[HSE06 on r2SCAN geometries] amorphous In-Ga-Zn-O (In:Ga:Zn = 2:1:2), In atom (neighbours O at 2.10, 2.14 and 2.17 Å; nearest metal Ga at 2.96 Å; 1.73 Å from the defect) with the most spin in its sphere at an O vacancy holding one H (charge 0; as H on metal; the missing O was bonded to 2 In and 1 Ga; nearest metals Ga at 1.6 Å, In at 1.7 Å, Ga at 3.3 Å, In at 3.4 Å and Zn at 3.5 Å) (remark: not checked against measurements; a learned potential made the glass; it may ionize in a larger cell; this method's Ga and In couplings were 30 to 70% too small in two measured radicals; the isotropic part lacks core polarization; this form is never the stable one in HSE06): ¹¹⁵In Fermi contact hyperfine coupling = 6476 MHz, principal value of A(¹¹⁵In) with the smallest magnitude = 6380 MHz, A_mid(¹¹⁵In) (hyperfine principal value of intermediate magnitude) = 6384 MHz, largest-magnitude principal value of the ¹¹⁵In hyperfine tensor = 6666 MHz
[DFT-r2SCAN] amorphous In-Ga-Zn oxide (In:Ga:Zn = 4:2:3), In atom (neighbours O at 2.08, 2.11, 2.15, 2.17 and 2.20 Å; nearest metal Zn at 3.12 Å; 2.37 Å from the defect) at an O vacancy with one H 3.1 Å away (charge 0; as H on metal; the missing O was bonded to 1 In, 1 Ga and 2 Zn; the metals nearest to the vacant site are Zn at 1.9 Å, In at 2.2 Å, In at 2.4 Å, Ga at 2.7 Å and Ga at 3.4 Å) (remark: not checked against measurements; a learned potential made the glass; it may ionize in a larger cell; this method's Ga and In couplings were 30 to 70% too small in two measured radicals; the isotropic part lacks core polarization; this form is never the stable one in HSE06): ¹¹⁵In Fermi contact hyperfine coupling = 182 MHz, principal value of A(¹¹⁵In) with the smallest magnitude = 179 MHz, A_mid(¹¹⁵In) (hyperfine principal value of intermediate magnitude) = 180 MHz, largest-magnitude principal value of the ¹¹⁵In hyperfine tensor = 187 MHz
[HSE06 on r2SCAN geometries] amorphous indium zinc oxide with an atomic In:Zn ratio of 5:1, In atom (neighbours O at 2.01, 2.03, 2.24 and 2.43 Å; nearest metal In at 2.99 Å; 3.12 Å from the defect) with the most spin in its sphere at an O vacancy holding one H (charge 0; as H on metal; the missing O was bonded to 3 In; nearest metals In at 2.1 Å, In at 2.1 Å, In at 2.2 Å, In at 3.1 Å and Zn at 3.5 Å) (remark: not checked against measurements; a learned potential made the glass; the structure isn't a minimum in HSE06; it may ionize in a larger cell; this method's Ga and In couplings were 30 to 70% too small in two measured radicals; the isotropic part lacks core polarization; this form is never the stable one in HSE06): ¹¹⁵In Fermi contact hyperfine coupling = 2948 MHz, principal value of A(¹¹⁵In) with the smallest magnitude = 2854 MHz, A_mid(¹¹⁵In) (hyperfine principal value of intermediate magnitude) = 2858 MHz, largest-magnitude principal value of the ¹¹⁵In hyperfine tensor = 3132 MHz
[HSE06 on r2SCAN geometries] amorphous In-Ga-Zn-O (In:Ga:Zn = 4:1:1), In atom (neighbours O at 2.04, 2.06, 2.20, 2.25, 2.43 and 2.45 Å; nearest metal Zn at 2.94 Å; 5.48 Å from the defect) at an O vacancy with one H 4.0 Å away (charge 0; as H on metal; the missing O was bonded to 3 In and 1 Ga; the metals nearest to the vacant site are In at 1.8 Å, In at 1.9 Å, In at 2.5 Å, In at 3.3 Å and In at 3.4 Å) (remark: not checked against measurements; a learned potential made the glass; it may ionize in a larger cell; this method's Ga and In couplings were 30 to 70% too small in two measured radicals; the isotropic part lacks core polarization; this form is never the stable one in HSE06): ¹¹⁵In Fermi contact hyperfine coupling = 46.9 MHz, principal value of A(¹¹⁵In) with the smallest magnitude = 45.1 MHz, A_mid(¹¹⁵In) (hyperfine principal value of intermediate magnitude) = 45.4 MHz, largest-magnitude principal value of the ¹¹⁵In hyperfine tensor = 50.1 MHz
[LAK on r2SCAN geometries] a-InGaZnO4, In atom (neighbours O at 2.08, 2.12, 2.23, 2.33 and 2.35 Å; nearest metal Ga at 2.83 Å; 3.31 Å from the defect) with the most spin in its sphere at an O vacancy holding one H (charge 0; as H on metal; the missing O was bonded to 1 In, 2 Ga and 1 Zn; nearest metals Ga at 1.8 Å, Zn at 2.1 Å, In at 2.3 Å, Ga at 2.4 Å and In at 3.3 Å) (remark: not checked against measurements; a learned potential made the glass; it may ionize in a larger cell; the isotropic part lacks core polarization; this form is never the stable one in HSE06): ¹¹⁵In Fermi contact hyperfine coupling = 3278 MHz, principal value of A(¹¹⁵In) with the smallest magnitude = 3212 MHz, A_mid(¹¹⁵In) (hyperfine principal value of intermediate magnitude) = 3214 MHz, largest-magnitude principal value of the ¹¹⁵In hyperfine tensor = 3408 MHz
[DFT-r2SCAN] amorphous In-Ga-Zn-O (In:Ga:Zn = 3:2:1), In atom (neighbours O at 2.07, 2.12, 2.17 and 2.22 Å; H at 1.94 Å; nearest metal In at 3.25 Å; 1.94 Å from the defect) at an O vacancy holding one H (charge 0; as H on metal; the missing O was bonded to 2 In, 1 Ga and 1 Zn; nearest metals Zn at 1.9 Å, Ga at 2.0 Å, In at 2.5 Å, In at 3.0 Å and In at 3.6 Å) (remark: not checked against measurements; a learned potential made the glass; it may ionize in a larger cell; this method's Ga and In couplings were 30 to 70% too small in two measured radicals; the isotropic part lacks core polarization; this form is never the stable one in HSE06): ¹¹⁵In Fermi contact hyperfine coupling = 485 MHz, principal value of A(¹¹⁵In) with the smallest magnitude = 467 MHz, A_mid(¹¹⁵In) (hyperfine principal value of intermediate magnitude) = 469 MHz, largest-magnitude principal value of the ¹¹⁵In hyperfine tensor = 519 MHz
[HSE06 on r2SCAN geometries] amorphous In-Ga-Zn-O (In:Ga:Zn = 3:1:2), In atom (neighbours O at 2.13, 2.14 and 2.32 Å; H at 2.38 Å; nearest metal Zn at 2.97 Å; 2.38 Å from the defect) with the most spin in its sphere at an O vacancy holding one H (charge 0; as H on metal; the missing O was bonded to 2 In and 1 Ga; nearest metals Ga at 1.8 Å, In at 2.4 Å, In at 2.5 Å, Ga at 3.1 Å and Zn at 3.2 Å) (remark: not checked against measurements; a learned potential made the glass; it may ionize in a larger cell; this method's Ga and In couplings were 30 to 70% too small in two measured radicals; the isotropic part lacks core polarization; this form is never the stable one in HSE06): ¹¹⁵In Fermi contact hyperfine coupling = 7286 MHz, principal value of A(¹¹⁵In) with the smallest magnitude = 7213 MHz, A_mid(¹¹⁵In) (hyperfine principal value of intermediate magnitude) = 7214 MHz, largest-magnitude principal value of the ¹¹⁵In hyperfine tensor = 7431 MHz
[DFT-r2SCAN] amorphous indium gallium oxide with an atomic In:Ga ratio of 1:5, In atom (neighbours O at 2.08, 2.09, 2.15, 2.23, 2.38 and 2.40 Å; nearest metal Ga at 2.96 Å; 6.86 Å from the defect) at an O vacancy holding one H (charge 0; as H on metal; the missing O was bonded to 3 Ga; nearest metals Ga at 2.1 Å, Ga at 2.3 Å, Ga at 2.5 Å, Ga at 3.2 Å and In at 3.4 Å) (remark: not checked against measurements; a learned potential made the glass; this method's Ga and In couplings were 30 to 70% too small in two measured radicals; the isotropic part lacks core polarization; this form is never the stable one in HSE06): ¹¹⁵In Fermi contact hyperfine coupling = 53.3 MHz, principal value of A(¹¹⁵In) with the smallest magnitude = 52.6 MHz, A_mid(¹¹⁵In) (hyperfine principal value of intermediate magnitude) = 52.7 MHz, largest-magnitude principal value of the ¹¹⁵In hyperfine tensor = 54.4 MHz
[DFT-r2SCAN] amorphous In-Ga-Zn-O (In:Ga:Zn = 2:3:1), In atom (neighbours O at 2.09, 2.10, 2.10 and 2.25 Å; nearest metal Ga at 3.21 Å; 2.03 Å from the defect) with the most spin in its sphere at an O vacancy with one H 3.3 Å away (charge 0; as H on metal; the missing O was bonded to 2 In, 1 Ga and 1 Zn; the metals nearest to the vacant site are In at 1.9 Å, In at 2.0 Å, In at 2.6 Å, In at 2.8 Å and Ga at 3.4 Å) (remark: not checked against measurements; a learned potential made the glass; this method's Ga and In couplings were 30 to 70% too small in two measured radicals; the isotropic part lacks core polarization; this form is never the stable one in HSE06): ¹¹⁵In Fermi contact hyperfine coupling = 2015 MHz, principal value of A(¹¹⁵In) with the smallest magnitude = 1966 MHz, A_mid(¹¹⁵In) (hyperfine principal value of intermediate magnitude) = 1972 MHz, largest-magnitude principal value of the ¹¹⁵In hyperfine tensor = 2107 MHz
[DFT-r2SCAN] amorphous indium zinc oxide with an atomic In:Zn ratio of 2:1, In atom (neighbours O at 2.05, 2.14, 2.15 and 2.22 Å; nearest metal Zn at 2.91 Å; 2.17 Å from the defect) with the most spin in its sphere at an O vacancy with one H 3.1 Å away (charge 0; as H on metal; the missing O was bonded to 3 In and 1 Zn; the metals nearest to the vacant site are In at 1.8 Å, In at 2.2 Å, In at 2.2 Å, In at 3.4 Å and In at 3.5 Å) (remark: not checked against measurements; a learned potential made the glass; the structure isn't a minimum in HSE06; this method's Ga and In couplings were 30 to 70% too small in two measured radicals; the isotropic part lacks core polarization; this form is never the stable one in HSE06): ¹¹⁵In Fermi contact hyperfine coupling = 943 MHz, principal value of A(¹¹⁵In) with the smallest magnitude = 870 MHz, A_mid(¹¹⁵In) (hyperfine principal value of intermediate magnitude) = 872 MHz, largest-magnitude principal value of the ¹¹⁵In hyperfine tensor = 1088 MHz
[HSE06 on r2SCAN geometries] amorphous In-Ga-Zn-O (In:Ga:Zn = 3:1:1), In atom (neighbours O at 2.05, 2.12, 2.18 and 2.19 Å; H at 1.72 Å; nearest metal In at 3.02 Å; 1.72 Å from the defect) at an O vacancy with one H 2.4 Å away (charge 0; as H on metal; the missing O was bonded to 3 In and 1 Ga; the metals nearest to the vacant site are Ga at 1.6 Å, In at 2.3 Å, In at 2.5 Å, In at 3.6 Å and Ga at 3.8 Å) (remark: not checked against measurements; a learned potential made the glass; it may ionize in a larger cell; this method's Ga and In couplings were 30 to 70% too small in two measured radicals; the isotropic part lacks core polarization; this form is never the stable one in HSE06): ¹¹⁵In Fermi contact hyperfine coupling = -122 MHz, principal value of A(¹¹⁵In) with the smallest magnitude = -107 MHz, A_mid(¹¹⁵In) (hyperfine principal value of intermediate magnitude) = -126 MHz, largest-magnitude principal value of the ¹¹⁵In hyperfine tensor = -132 MHz
[LAK on r2SCAN geometries] amorphous In-Ga-Zn-O (In:Ga:Zn = 1:1:2), In atom (neighbours O at 2.04, 2.06, 2.06 and 2.11 Å; nearest metal Zn at 2.91 Å; 5.27 Å from the defect) at an O vacancy with one H 4.3 Å away (charge 0; as H on metal; the missing O was bonded to 2 In and 2 Zn; the metals nearest to the vacant site are Zn at 1.9 Å, In at 2.1 Å, Zn at 2.2 Å, Zn at 2.6 Å and Zn at 3.2 Å) (remark: not checked against measurements; a learned potential made the glass; it may ionize in a larger cell; the isotropic part lacks core polarization; this form is never the stable one in HSE06): ¹¹⁵In Fermi contact hyperfine coupling = 71.9 MHz, principal value of A(¹¹⁵In) with the smallest magnitude = 70.7 MHz, A_mid(¹¹⁵In) (hyperfine principal value of intermediate magnitude) = 71.1 MHz, largest-magnitude principal value of the ¹¹⁵In hyperfine tensor = 73.7 MHz
[HSE06 on r2SCAN geometries] amorphous In-Ga-Zn-O (In:Ga:Zn = 1:2:1), metal with the most spin at an O vacancy holding one H (charge 0; with one electron trapped on metals) (remark: not checked against measurements; a learned potential made the glass; this method's Ga and In couplings were 30 to 70% too small in two measured radicals; the isotropic part lacks core polarization; such forms are almost never the stable ones; some sites may ionize in a larger cell): ¹¹⁵In isotropic hyperfine interaction, mean over 10 In sites = 4971 MHz, lowest ¹¹⁵In Fermi contact hyperfine coupling over 10 sites where the metal in question is In = 2311 MHz, highest ¹¹⁵In Fermi contact hyperfine coupling over 10 sites where the metal in question is In = 8398 MHz, variation (1σ) of the isotropic hyperfine coupling constant of the ¹¹⁵In nucleus over 10 sites where that metal is In = 2285 MHz